Calculated properties

amorphous Ga-Zn-O with Ga:Zn = 5:1, Ga atom (bonded to 4 O; 3.85 Å from the defect) at interstitial H (charge -1; as H on metal; nearest metals Ga at 1.6 Å, Ga at 2.3 Å, Ga at 2.8 Å, Ga at 2.9 Å and Zn at 3.0 Å) by HSE06 on r2SCAN geometries (remark: such values missed their lab check; a learned potential made the glass; usually not the lowest form at this charge) => ⁷¹Ga quadrupolar coupling constant C_Q 26.3 MHz
amorphous In-Ga-O with In:Ga = 1:5, Ga atom (bonded to 5 O; to 4 O without the defect; 3.79 Å from the defect) at an O vacancy with two H 3.9 and 4.1 Å away (charge 0; as two H on metals; the missing O was bonded to 3 Ga; the metals nearest to the vacant site are Ga at 2.1 Å, Ga at 2.1 Å, Ga at 2.8 Å, Ga at 2.9 Å and Ga at 2.9 Å) by r2SCAN (remark: such values missed their lab check; a learned potential made the glass; includes a lasting rearrangement of the glass) => ⁷¹Ga quadrupolar coupling constant C_Q 16.1 MHz, electric-field-gradient (EFG) asymmetry η 0.62
a-InGaZnO (In:Ga:Zn = 1:4:1), Ga atom (bonded to 4 O at 1.84 to 1.93 Å), defect-free, quenched sample 4 by HSE06 on r2SCAN geometries (remark: such values missed their lab check; a learned potential made the glass; the sign means little, as η is near 1) => ⁷¹Ga quadrupolar coupling constant C_Q -17.0 MHz
a-InGaZnO (In:Ga:Zn = 1:3:6), Ga atom (bonded to 4 O; 3.42 Å from the defect) at an O vacancy holding one H (charge +1; as H on metal; the missing O was bonded to 1 Ga and 3 Zn; nearest metals Ga at 1.8 Å, Zn at 2.0 Å, Zn at 2.3 Å, Zn at 2.8 Å and Ga at 3.4 Å) by LAK on r2SCAN geometries (remark: such values missed their lab check; a learned potential made the glass; the sign means little, as η is near 1) => ⁷¹Ga quadrupolar coupling constant C_Q -7.6 MHz
amorphous In-Ga-O with In:Ga = 3:1, Ga atom (with a share of the trapped electrons; neighbours O at 1.88, 1.90 and 1.95 Å; nearest metal In at 2.61 Å; 2.33 Å from the defect) at interstitial H (charge -1; as a hydroxyl; nearest metals Ga at 2.3 Å, In at 2.4 Å, Ga at 2.6 Å, In at 2.6 Å and In at 3.4 Å) by r2SCAN (remark: such values missed their lab check; a learned potential made the glass; it may ionize in a larger cell; metals trap two of the electrons, and in HSE06 such forms are almost never as stable as charge +1; the sign means little, as η is near 1) => ⁷¹Ga quadrupolar coupling constant C_Q 16.4 MHz, electric-field-gradient (EFG) asymmetry η 0.87
amorphous Ga-Zn oxide (Ga:Zn = 1:1), Ga atom (bonded to 3 O; to 4 O without the defect; 1.54 Å from the defect) at an O vacancy with one H 3.9 Å away (charge -1; as H on metal; the missing O was bonded to 3 Ga; the metals nearest to the vacant site are Ga at 1.3 Å, Ga at 1.5 Å, Zn at 1.8 Å, Zn at 3.2 Å and Zn at 3.3 Å) by r2SCAN (remark: such values missed their lab check; a learned potential made the glass; metals trap two of the electrons) => ⁷¹Ga quadrupolar coupling constant C_Q 10.2 MHz, electric-field-gradient (EFG) asymmetry η 0.38
amorphous Ga-Zn-O with Ga:Zn = 1:5, Ga atom (bonded to 4 O at 1.79 to 1.88 Å) (the higher in coupling of 2 such), defect-free, quenched sample 5 by HSE06 on r2SCAN geometries (remark: such values missed their lab check; a learned potential made the glass) => ⁷¹Ga quadrupolar coupling constant C_Q 16.8 MHz
non-crystalline Ga₂O₃, Ga atom (bonded to 4 O; to 5 O without the defect; 2.21 Å from the defect) at an O vacancy holding one H (charge +1; as H on metal; the missing O was bonded to 3 Ga; nearest metals Ga at 1.9 Å, Ga at 2.2 Å, Ga at 2.2 Å, Ga at 3.2 Å and Ga at 3.4 Å) by HSE06 on r2SCAN geometries (remark: such values missed their lab check; a learned potential made the glass) => ⁷¹Ga quadrupolar coupling constant C_Q -32.2 MHz
amorphous In-Ga-Zn oxide (In:Ga:Zn = 2:1:1), Ga atom (bonded to 4 O at 1.81 to 1.95 Å) (the lower in coupling of 2 such), defect-free, quenched sample 8 by r2SCAN (remark: such values missed their lab check; a learned potential made the glass) => ⁷¹Ga quadrupolar coupling constant C_Q 15.4 MHz, electric-field-gradient (EFG) asymmetry η 0.52
a-InGaZnO (In:Ga:Zn = 2:3:1), Ga atom (bonded to 4 O; 2.95 Å from the defect) at an O vacancy (charge +2; the missing O was bonded to 2 In and 2 Ga; nearest metals Ga at 2.2 Å, In at 2.4 Å, In at 2.5 Å, Ga at 3.0 Å and Ga at 3.3 Å) by LAK on r2SCAN geometries (remark: such values missed their lab check; a learned potential made the glass) => ⁷¹Ga quadrupolar coupling constant C_Q 21.8 MHz
a-InGaZnO (In:Ga:Zn = 3:2:1), Ga atom (bonded to 5 O at 1.86 to 2.05 Å), defect-free, quenched sample 7 by r2SCAN (remark: such values missed their lab check; a learned potential made the glass; the sign means little, as η is near 1) => ⁷¹Ga quadrupolar coupling constant C_Q -13.4 MHz, electric-field-gradient (EFG) asymmetry η 0.90
a-InGaZnO (In:Ga:Zn = 1:2:1), Ga atom (bonded to 5 O; 2.79 Å from the defect) at an O vacancy (charge +2; the missing O was bonded to 1 In, 1 Ga and 1 Zn; nearest metals Zn at 2.4 Å, Ga at 2.8 Å, In at 2.9 Å, Ga at 3.1 Å and Ga at 3.2 Å) by HSE06 on r2SCAN geometries (remark: such values missed their lab check; a learned potential made the glass) => ⁷¹Ga quadrupolar coupling constant C_Q 28.4 MHz